{"formula": "indium orthotantalate", "sg": "I4_1/a", "xc": "r2SCAN+D3(BJ)", "remark": "doubtful: it includes the strain energy of another functional's geometry", "E_f [eV atom⁻¹]": -2.6}
{"formula": "MgZr3N (magnesium zirconium nitride)", "sg": "Pmmm", "xc": "HSE06", "atomic volume [Å^3/atom]": 19}
{"formula": "hexagonal delafossite YCuO2", "case": "-1.6% uniaxial strain along [0001]", "xc": "PBEsol", "atomic volume [Å^3/atom]": 15}
{"formula": "intermetallic Hf3Zn", "sg": "P4/mmm", "xc": "PBEsol", "orientationally averaged ρλ figure of merit [10⁻¹⁶ Ω m²]": 10.26, "ab-plane ρ × λ [10⁻¹⁶ Ω m²]": 8.341, "bulk resistivity × MFP, c direction [10⁻¹⁶ Ω m²]": 19.04, "Poisson's ratio (Hill)": 0.303, "polycrystalline longitudinal sound velocity [km/s]": 3.817, "speed of sound (shear waves, polycrystal) [km/s]": 2.030}
{"formula": "stannite-type Cu2CdSnTe4", "case": "-0.8% uniaxial strain along [001]", "xc": "r2SCAN+rVV10", "atomic volume [Å^3/atom]": 30}
{"formula": "KAuH3", "sg": "I4/mmm", "xc": "WC", "remark": "doubtful: the result may owe much to the strain of another method's geometry", "calculated Eg [eV]": 2.0}
{"formula": "MgZr2Sn", "sg": "I4/mmm", "xc": "PBEsol", "atomic volume [Å^3/atom]": 21}
{"formula": "intermetallic Pt3Cd", "sg": "P4/mmm", "xc": "rev-vdW-DF2", "near-Fermi-level density of states (DOS, window half-width ≈ 0.2 eV) [states/eV per atom]": 1.153, "average Fermi velocity [10⁵ m/s]": 3.434}